Calculated properties

| Compound | Space group | Case | Method | Remark | Result |
|---|---|---|---|---|---|
| otherwise Cl-passivated Si(001)-(2 × 1) surface | - | reaction SiF4(g) → SiF3* + F* (dissociative adsorption) at the two atoms of one dimer (bare Si and bare Si), 2.36 nm² cell | HSE06-D3(BJ)//r²SCAN+rVV10 | r2SCAN+rVV10 missed its lab check on barriers | Ea (from the adsorbed state) 0.47 eV; transition-state energy relative to the separated reactants 0.11 eV; energy barrier in the reverse direction 1.92 eV; overall kinetic barrier (largest E_later − E_earlier over all pairs of states) 0.47 eV |
| the gas-phase dissociative ionization e⁻ + Si(OH)(OMe)2 → Si(OMe)2 + OH⁺ + 2 e⁻ | - | - | ωB97M-V//ωB97X-D3(BJ) | not checked against measurements | reaction threshold energy from thermochemistry at 0 K 16.17 eV |
| α-quartz SiO₂(0001) slab at a geminal hydroxyl coverage of 9.7 OH/nm² | - | etch step (*O)2Si(OH)2 + H2O(g) + NH3(g) → (*O)Si(OH)3 + *OH + NH3(g) (H2O breaking the Si-O back bond, with NH3 as the proton's relay), 1.44 nm² cell | HSE06-D3(BJ)//r²SCAN+rVV10 with a CCSD(T) cluster correction | not checked against measurements | E_coads (both molecules before reaction, negative when bound) -1.04 eV; energy of the separated products relative to the separated reactants 0.64 eV; energy of reaction from infinitely separated reactants to surface-bound products prior to desorption 0.28 eV |
| ZrO₂:Sr (Pca2₁, 3.12% cation-site substitution, 1.56% of O sites vacant for charge balance) | - | clamped to the polar phase's (001) plane at -3% biaxial strain, in its own lowest orientation, one quasi-random Zr31SrO63 cell | HSE06 on r²SCAN+rVV10 geometries | not checked against measurements | total energy relative to the ferroelectric orthorhombic (Pca2_1) film -55.8 meV per formula unit |
| interfacial H in the Ru(0001)/Ti-TiN(111) coincidence interface (Ti-terminated TiN) | - | one solute atom per 1.01 nm², matched at 16:13 surface cells, rotated by 13.9°, TiN strained by 0.3% and 0.3% | PBEsol | not checked against measurements; an idealized interface, with no sites tried inside the TiN | ΔE_seg for the lowest-energy segregation site, bulk Ru interstitial reference (negative = attractive) -0.50 eV |
| Ta₂C | P3̄m1 | Mo_Ta defect, rich limits set by the pure elements or spontaneous vacancies, ignoring other compounds | r2SCAN | not checked against measurements | solution energy of Mo under Ta-rich conditions, relative to bulk Mo 0.96 eV; solution energy of Mo under C-rich conditions, relative to bulk Mo -0.14 eV |
| H₂S on unpassivated, bare Ru(101̄0) | - | coverage 1.09 per nm², reacted: split into S (on Ru) and 2 × H (on Ru), 2 S-H bonds opened | rev-vdW-DF2 | the same calculation in r2SCAN+rVV10 missed its lab check; other products may be lower | reactive chemisorption energy, gas-phase reference (negative = exothermic) -3.95 eV |
| Sr₃Ti₂O₇ member of the Ruddlesden-Popper homologous series | - | (001) film at +0.5% biaxial strain, space group I4/mmm, the ideal Ruddlesden-Popper cell's axes a ≤ b, single domain at 0 K and fixed strain | r²SCAN+rVV10 with PBEsol's Born charges and ε∞ | this method missed its lab check | out-of-plane dielectric constant between fields of ±1 MV/cm 26.8; P_ind normal to the film (E = 1 MV/cm) 2.28 μC cm⁻²; out-of-plane energy storage density at 1 MV/cm 1.14 J/cm³ |
| reaction Ru(EtCp)* → Ru(cyclo[C(CHCH3)CHCHCHCH])* + H* on Al-terminated RuAl(100) | - | - | RPBE//rev-vdW-DF2 | - | ETS − EIS, with the adsorbed reactant as initial state 1.30 eV |
| aqueous conversion of [Ni(C2H4NO2)2(H2O)2] (octahedral, triplet, ligand bound by 2 amine N and 2 carboxyl O) to [Ni(C2H4NO2)2(H2O)3] (octahedral, triplet, ligand bound by 2 amine N and 1 carboxyl O) | - | balanced by liquid water; ligand, in any protonation state: glycinate | ωB97M-V/SMD//B3LYP-D4 with no outer waters | not checked against measurements | ΔG° at 25 °C 28.3 kJ mol⁻¹ |
| amorphous In-Ga oxide (In:Ga = 3:1) | - | O atom (bonded to 3 In at 2.05 to 2.22 Å), defect-free, quenched sample 4 | r2SCAN | such values missed their lab check; a learned potential made the glass | oxygen-17 quadrupolar coupling C_Q 6.01 MHz; EFG asymmetry parameter η 0.18 |
| m-HfO₂ | - | Sc_Hf defect, charge -1, no free-carrier scattering, 1e20 defects/cm³, averaged over directions | HSE06 (partly with r²SCAN force constants) + T-matrix and Boltzmann transport | the same calculation in r2SCAN missed its lab check on dopants that give free carriers; the defect's scattering is probably a little low; the host's anharmonic force constants fit less well than usual | 200 K lattice thermal conductivity 19.3 W/(m K); 400 K lattice thermal conductivity 9.08 W/(m K); 600 K lattice thermal conductivity 6.15 W/(m K) |